Computed values

Calculations on polar orthorhombic (Pca21) HfO2 with V on 6.25% of the cation sites and N on 3.12% of the anion sites (stress-free, one quasi-random Hf30V2O62N2 cell, single domain, axis 1 the long one and 3 along the polarization as counted from fluorite) with PBEsol (remark: not checked against measurements) yield an elastic stiffness constant C11 of 301 GPa, an elastic stiffness constant C22 of 364 GPa, an elastic stiffness constant C33 of 367 GPa, an elastic stiffness constant C23 of 112 GPa, an elastic stiffness constant C13 of 82 GPa and an elastic stiffness constant C12 of 107 GPa.
With LDA, we obtain for polar orthorhombic ZrO2 (space group 29) with cation-site Sr at 6.25% and compensating O vacancies on 3.12% of the O sublattice (coherently strained (111) film, -2% biaxial, disorder represented by one Zr30Sr2O62 quasirandom cell, single ferroelectric domain, 1-axis long, 3-axis parallel to the fluorite-referenced polarization) (remark: not checked against measurements; the polar phase is strongly distorted) an elastic stiffness constant C11 of 374 GPa, an elastic stiffness constant C22 of 387 GPa, an elastic stiffness constant C33 of 377 GPa, an elastic stiffness constant C23 of 141 GPa, an elastic stiffness constant C13 of 133 GPa and an elastic stiffness constant C12 of 157 GPa.
Calculations on HfO2 (polar orthorhombic, No. 29) doped with In and Ta on 12.5% and 12.5% of the cation sites respectively (at zero stress, single quasirandom Hf24In4Ta4O64 supercell without domain walls, tensor axes: 1 long axis, 3 along P (P = 0 in fluorite)) with r2SCAN+rVV10 (remark: not checked against measurements) yield an elastic stiffness constant C11 of 358 GPa, an elastic stiffness constant C22 of 400 GPa, an elastic stiffness constant C33 of 388 GPa, an elastic stiffness constant C23 of 132 GPa, an elastic stiffness constant C13 of 102 GPa and an elastic stiffness constant C12 of 142 GPa.
With LDA, we obtain for polar orthorhombic HfO2 (space group 29) with cation-site Sc at 6.25% and compensating O vacancies on 1.56% of the O sublattice (coherently strained (111) film, 0% biaxial, disorder represented by one Hf30Sc2O63 quasirandom cell, single ferroelectric domain, 1-axis long, 3-axis parallel to the fluorite-referenced polarization) (remark: not checked against measurements) an elastic stiffness constant C11 of 415 GPa, an elastic stiffness constant C22 of 406 GPa, an elastic stiffness constant C33 of 404 GPa, an elastic stiffness constant C23 of 140 GPa, an elastic stiffness constant C13 of 134 GPa and an elastic stiffness constant C12 of 169 GPa.